Ta at the W(001)/TiN(001) coincidence interface, solute coverage 1 atom per 0.80 nm², 8:9 coincidence cell, 45° rotation, TiN strained -0.2% and -0.2%; r2SCAN (remark: not checked against measurements; an idealized interface, with no sites tried inside the TiN); segregation energy at the most stable site, relative to a substitutional site in bulk W (negative = favorable segregation) -0.11 eV
HfO2/SiO2 gate stack on Si(001), O atom (bonded to 3 Hf at 1.98 to 2.20 Å; 2.8 Å from the defect's centre; 4.6 Å into the amorphous HfO2 from the SiO2/HfO2 interface nearest the channel's upper face) at an O vacancy (charge 0; 3.5 Å into the amorphous HfO2 from the SiO2/HfO2 interface nearest the channel's upper face) in a stack; PBEsol ΔSCF on HSE06 geometries (remark: atoms' shifts narrowly missed their lab check; one small model of the interface; without the defect, a final state kept from drawing electrons into an empty level; a final state kept from drawing electrons into an empty level); defect-induced shift in the O 1s binding energy of the same atom -0.07 eV; initial-state term of ΔEB(O 1s) relative to the same atom in the defect-free model 0.05 eV; contribution of final-state screening to the oxygen 1s XPS shift compared with the same atom without the defect -0.12 eV
wurtzite GaN (space group P63mc), Al on Ga's site next to Mg on Ga's site, charge 0, spin 1/2, about C1 symmetry, nucleus: Al with 4 N at 1.85 to 1.91 Å, part of the defect, 3.8 Å from the atom with the most spin; PBEsol on HSE06 geometries (remark: may not be the lowest state of this charge; not fully relaxed; the cell is far too small for this state; not a gapped ground state in this method; the isotropic part lacks core polarization); a_iso(²⁷Al) -2.56 MHz; ²⁷Al anisotropic hyperfine constant b (A∥ = a + 2b) 0.10 MHz
Nb_Ti in a-Ti47N33O20, avg. over sites; PBEsol on r2SCAN geometries (remark: not checked against measurements; a learned potential made the glass; sites were chosen for an easy hop of the host's atom); vacancy binding energy, Eb, with a neighbouring Ti vacancy (positive if attractive) -0.01 eV; jump barrier into an adjacent titanium vacancy 1.26 eV; activation energy of the vacancy hop relative to that of Ti itself (difference in barriers minus vacancy binding) 0.23 eV
perovskite cell of 8 SrTiO3 units with 4 of its strontium atoms replaced by barium, one quasi-random cell, (111) film at -2% biaxial strain, space group Cc; DD-PBE0 on r2SCAN+rVV10 geometries (remark: not checked against measurements; for one orientation of the dopants); calculated band gap 3.4 eV
Ga on Hf's site near the interface of amorphous HfO2 on amorphous In3GaZn2O8, 2.0 Å into the amorphous HfO2 from interface 2, at a site bonded to 7 O; HSE06 (remark: one site in one model; involves a charge at which the stack's own anions bond to each other; this method missed its lab check); +1/-1 CTL referenced to the VBM of amorphous In3GaZn2O8 1.34 eV; depth of the (+1/-1) defect level below the conduction band edge of amorphous In3GaZn2O8 0.92 eV; +1/-1 CTL referenced to the VBM of amorphous HfO2 1.29 eV; depth of the (+1/-1) defect level below the conduction band edge of amorphous HfO2 4.27 eV
dmap adsorbed on Al-terminated θ-CuAl2(001) precovered with 10.9 O per nm², 1.83 nm² cell, dmap: 1-dimethylamino-2-propoxide; RPBE//rev-vdW-DF2 (remark: the same calculation in rev-vdW-DF2 missed its lab check on clean surfaces; the surface itself rearranges; the layer has a lower arrangement that the search missed); E_form using CH4, H2O, NH3 and H2 gases as references 4.31 eV
one adsorbed ruthenium atom at a step with a triangular microfacet (B type) on the (111) surface of gold; r2SCAN+rVV10 (remark: this method missed its lab check on metal adatoms; the adatom is metastable, as it's lower once it enters or rearranges the surface); E_ads at the step foot (vs. free atom, negative = bound) -4.242 eV
reaction Zr(cyclo[C(CH2)CHCHCHCH])(CH3O)(MeCp)(CH3)* → Zr(CH3O)(MeCp)(CH3)* + cyclo[C(CH2)CHCHCHCH]* on Si-terminated ZrSi2(021) (axes c < a < b); r2SCAN+rVV10//rev-vdW-DF2 (remark: this method puts whole depositions too far uphill); reaction energy relative to isolated adsorbed species, without coadsorbate interactions -1.16 eV
reconstructed bare m-HfO2 (001), with O swapped for 2 F at 0.9 nm⁻², recoil ejection of F from the surface, outward normal impulse on an outermost fluorine atom bound to the surface via 2 hafnium neighbors, 1.06 nm² simulation cell at 0 K; RPBE on r2SCAN geometries (remark: not checked against measurements); energy required to fully detach neutral F without re-optimisation of any atomic positions 6.93 eV
amorphous In-Ga-Zn oxide (In:Ga:Zn = 3:2:1), O atom (neighbours Ga at 1.86 Å (which has 5 O), Zn at 2.01 Å (5 O), In at 2.13 Å (6 O)), defect-free, quenched sample 2, 1 eV broadening, energy scale calibrated to ZnO's measured peak; r2SCAN with half a core hole (remark: such values missed their lab check; a learned potential made the glass); onset energy of the oxygen K-edge NEXAFS spectrum at the 0.25 Mb level 531.56 eV; E_centroid (O K-edge XAS, 528–548 eV) 538.84 eV; X-ray absorption peak energy Ep (O K edge, 1st of 2 peaks) 536.0 eV; hν at the 2nd of 2 O K-edge absorption maxima 538.8 eV
fluorinated wurtzite ZnO(10-10) (F coverage 11.9 nm⁻²), Cl atom (in AlCl2; bonded to Al; Cl-Al 2.08 Å) of reacted AlCl3 (split into AlCl2 (on F and O) and Cl (on Zn)), adsorbed at an areal density of 0.75/nm²; r2SCAN+rVV10 (remark: the surface is metastable, as it has a lower form; other products may be lower); vertical offset Δz from the highest non-H atom of the pre-adsorption surface 1.6 Å
S migration (inward) at NiSi2(111) (Si termination), S coverage 2.0 atoms/nm², from the most stable surface site to the most stable subsurface site up to 2.58 Å deep; RPBE on rescaled rev-vdW-DF2 geometries (remark: not checked against measurements; the saddle leads to a state with a displaced host atom); energy barrier for the entire pathway, neglecting zero-point vibrational energy 3.91 eV
5-coordinated surface site of FeF3 (01-12), reaction FeCl* + F* + HCl(g) → FeCl2* + HF(g) at a top Fe atom (originally bonded to 5 F), surface area of 1.33 nm² per cell; r2SCAN+rVV10 (remark: not checked against measurements; a state may be metastable); energy change on ligand uptake 0.13 eV
amorphous InGaZnO4 surface carrying 6.9 × 10¹⁴ OH/cm², band of the O-H stretch of hydrogen-bonded OH bonded to two Zn (one mode per cell) at the reacting site before the step O-H* + O-AlMe2* → (O)2AlMe* + CH4 (earlier: AlMe3 monomer binds at O-H and loses Me as CH4), in-plane cell area of 1.2 nm²; r2SCAN+rVV10 (remark: such values missed their lab check in r2SCAN+rVV10; one small patch, and a learned potential made the glass; noisy force constants); harmonic wavenumber 3581 cm^-1; ν̃_harm with H replaced by ²H 2607 cm^-1
SF6 on clean Si0.5Ge0.5(100)-p(2×2) with buckled dimers, coverage 0.82 per nm², reacted: split into SF3 (on Ge), F (on Ge) and 2 × F (on Si), 3 S-F bonds opened; RPBE-D3//r2SCAN+rVV10 (remark: the same calculation in r2SCAN+rVV10 missed its lab check; one random arrangement of the alloy; other products may be lower); reactive chemisorption energy, gas-phase reference (negative = exothermic) -7.20 eV
aluminum nitride AlN, nearest-neighbor Y_Al–B_Al pair, charge -1, spin 1/2, about Cs symmetry, nucleus: Al with 4 N at 1.88 to 1.92 Å and 1 B at 2.39 Å, 2.39 Å from the atom with the most spin, mean of 2 alike; HSE06 (remark: the sign means little, as η is near 1); ²⁷Al quadrupolar coupling constant 1.93 MHz; asymmetry parameter of the electric-field-gradient (EFG) tensor 0.94
gaseous MnMe(CO), name: carbonyl(methyl)manganese; binary-encounter-Bethe (BEB) theory on G0W0 levels//ωB97X-D3(BJ) (remark: not checked against measurements; a structure keeps a stray imaginary mode); peak value of the total electron ionisation cross-section Q_ion 10.7 Å²; E(σ_max) for electron-impact ionization 82 eV
4H polytype SiC(11-20), adsorbed Cl coverage 18.6 nm⁻² on the initially clean surface, surface area of 1.07 nm² per cell; rev-vdW-DF2//r2SCAN+rVV10 (remark: a rebuilt layer, which a real surface needn't reach; r2SCAN+rVV10 missed its lab check on level shifts); shift of the vacuum level from the unmodified surface, relative to the potential deep in the slab -0.12 eV
a-InGaO (In:Ga = 1:5), Ga atom (bonded to 4 O; 3.70 Å from the defect) at an O vacancy holding two H (charge 0; as two H on metals; the missing O was bonded to 1 In and 2 Ga; nearest metals Ga at 1.6 Å, Ga at 2.1 Å, In at 2.4 Å, Ga at 3.2 Å and Ga at 3.6 Å); LAK on r2SCAN geometries (remark: such values missed their lab check; a learned potential made the glass); gallium-71 quadrupolar coupling C_Q 8.9 MHz
vanadium nitride V2N (space group No. 162), Be solute, Δμi ≤ 0 and vacancy E_f ≥ 0 as the only bounds on the rich limits, no limits from other compounds; RPBE on r2SCAN geometries (remark: the same calculation in r2SCAN missed its lab check; this route is in doubt); equilibrium Ea for V-vacancy-assisted diffusion from the ground-state site, V-rich 4.89 eV; equilibrium activation energy Q for diffusion via V vacancies in the N-rich limit, measured from its lowest-energy site 3.33 eV
the reaction O2* → 2 O* on Rh(211) precovered with 1.7 (MeCp) per nm², 1.78 nm² cell; harmonic transition-state theory on r2SCAN+rVV10//rev-vdW-DF2 (remark: the same calculation in rev-vdW-DF2 missed its lab check on clean surfaces' barriers; the layer has a lower arrangement that the search missed; counts from the reactant's rearranged layer; the top may be too high, as its layer is in a higher form than the reactant's; any barrier to entering the layer is left out; the slab's lower magnetic state isn't used); log10(sr) at 300 °C, with sr the reactive sticking coefficient without blocking by the layer 0.0
monoclinic ZrO2 (space group P21/c), F on O's site next to Ti on Zr's site, charge 0, spin 1/2, on the O site with 3 Zr at a mean 2.09 Å, about C1 symmetry, nucleus: O with 1 Ti at 2.08 Å and 3 Zr at 2.14 to 2.24 Å, 2.08 Å from the atom with the most spin; DD-PBE0 on HSE06 geometries (remark: the sign means little, as η is near 1); ¹⁷O quadrupole coupling constant -0.80 MHz
La2O3 (amorphous), reaction La-O + H2 → La-H + H-O of one molecule with one La-O bond, one site picked for a low TS, d(La–O) = 2.44 Å, CN(attacked La) = 6 O, CN(leaving O) = 4 La, ∠La–O–La = 90°, 119°, 137° to the bond; rev-vdW-DF2 on r2SCAN+rVV10 geometries (remark: barely checked against measurements; a learned potential made the glass; probably about 0.2 eV too low, to judge by coupled cluster on molecules; the search is unsure in glasses with a metal; the attacked bond doesn't fully break); transition state energy ETS (referenced to the free gas and pristine glass) 0.18 eV; energy barrier relative to the most stable pre-reaction complex at the bond 0.12 eV
the reaction Ni(CH2CHCH2)(Cp)* → Ni(Cp)* + CH2CHCH2* on Ni/Si-terminated NiSi(111) precovered with 2.6 H per nm², 1.16 nm² cell; harmonic transition-state theory on rev-vdW-DF2 (remark: this method missed its lab check on clean surfaces' barriers; the barrier may be too high, as the path starts above the reactants' lowest state; the layer rearranges into a higher form than its reference, and a lower one may exist; may be too fast, as any rise to the separated fragments isn't counted); log10(sr) at 300 °C, with sr the reactive sticking coefficient without blocking by the layer -2.2
clean CoSi2(111) surface with Si–Co–Si trilayer termination, Cl atom (bonded to Mo, and to Si of the surface; one of 2 alike) of intact adsorbed MoCl5, adsorbed at an areal density of 0.91/nm²; RPBE ΔSCF on r2SCAN+rVV10 geometries (remark: its lab check passed, but had no case like this; at best metastable, as a reacted form is lower); Cl 2p3/2 BE (vs. EF, one-point calibration to experiment) 198.94 eV
a-GaZnO (Ga:Zn = 1:5), O atom (bonded to 5 Zn at 1.94 to 2.26 Å), defect-free quenched configuration #7; r2SCAN with semicore states (remark: such values missed their lab check; a learned potential made the glass); ¹⁷O QCC (C_Q) 2.42 MHz
corundum (Al2O3), nearest-neighbor V_Al–Mg_Al pair, charge-state-specific ground-state geometry; HSE06 (remark: the spin is unsure; not checked against measurements); relaxation volume (charge state -1, electron reservoir at the VBM) 6.6 Å3; relaxation volume at charge -1, Fermi level at the bottom of the conduction band -1.6 Å3
the gas-phase ligand exchange Nb(N(CH3)2)5 + SiH2Cl2 → Nb(N(CH3)2)4Cl + SiH2ClN(CH3)2; ωB97X-D3(BJ); activation entropy at 298 K and 1 bar relative to the separated reactants on the singlet surface -224.1 J/(mol K); zero-point energy correction to the activation enthalpy from separated reactants (singlet pathway) 17.3 kJ/mol
GaAlAs2:Be (P-4m2, [Be] = 6.8×10²⁰ cm⁻³, 6.25% of Ga sites), ordered alloy phase, periodic dopants in the neutral charge state, undoped r2SCAN lattice vectors, spin-orbit effects omitted; LAK on r2SCAN geometries (remark: not checked against measurements); Fermi level penetration into the valence band (rigid bands of the pure host, same hole density) 0.185 eV; DOS at the Fermi level in the rigid-band approximation (undoped host, same hole density) 5.9e+21 per eV per cm³
dissociation of adsorbed AlH(CH3) into adsorbed AlH and CH3 on the Al-terminated NiAl(100) surface; rev-vdW-DF2 (remark: this method puts whole depositions too far uphill); reaction energy relative to isolated adsorbed species, without coadsorbate interactions -0.22 eV
molybdenum phosphide MoP (space group No. 187), Mg_Mo center, Δμi ≤ 0 and vacancy E_f ≥ 0 as the only bounds on the rich limits, no limits from other compounds; PBEsol on r2SCAN geometries (remark: not checked against measurements); heat of solution of bulk magnesium at the Mo-rich limit 1.77 eV; heat of solution of bulk magnesium at the P-rich limit 0.25 eV